PET-OMat-S (machine-learned potential) run on NbW2CrAsP [P4mm], 1 + 1 superlattice finished: E_form = -0.1 eV/atom
SevenNet-0 (machine-learned potential) run on HfO8Sn2Zr [P-1, no. 2], (1,1) superlattice finished: elastic Debye temperature θ_D = 492.9 K
PBE run on MgS6Si2Zn [P1, no. 1], (1,1) superlattice finished: direction-averaged hole mass m_h (harmonic mean) = 1.587 m_0
PBE0@PBE run on SnGeSeTe [P4mm] (remark: doubtful: the step to a band edge, which was taken from another method's bands, may not hold here) finished: calculated band gap = 0.9 eV
LDA run on CoTe2, sheet, two layers, parallel, Te over Te finished: workfunction = 5.0 eV
LDA run on Br2Fe, isolated sheet, bilayer, parallel stacking, Br over Fe finished: workfunction = 5.4 eV
PBE+D4 run on Bi2Se3, sheet, two layers, parallel, Se over Bi finished: interlayer binding energy of the bilayer = 0.323 J/m²
PBEsol run on GeHfO8Si2 [Imm2, no. 44], (1,1) superlattice finished: Hf–neighbour distance averaged over the 6 closest atoms = 2.022 angstrom
PBEsol run on MgTe2Zn [P-4m2, no. 115] finished: E_form = -0.6 eV/atom
LDA run on SrEuTl4 [P-6m2], 1 + 1 superlattice finished: largest local magnetic moment (spin contribution) = 6.796 μ_B
mBJ run on As2Ca2OSr2 [Cmm2, no. 35], (2,2) superlattice finished: direction-averaged hole mass m_h (harmonic mean) = 0.518 m_0
rev-vdW-DF2 run on GeC, sheet, two layers, parallel, C over C finished: CBM depth below vacuum = 3.5 eV
PBEsol run on CdMgO2 [P-4m2, no. 115] (remark: doubtful) finished: ε_s = 9
LDA run on Mn2CoNiSi2 [P-6m2], 1 + 1 superlattice finished: magnetic moment per atom = 0.7 Bohr magnetons per atom
r²SCAN run on NaLiTaNbO6 [R3], 1 + 1 superlattice finished: average volume per atom = 11 A^3/atom
PET-MAD-S 1.6+D3(BJ) (machine-learned potential) run on MoS2, isolated sheet, bilayer, 0° twist, S at the hollow site finished: interlayer binding energy of the bilayer = 0.441 J/m²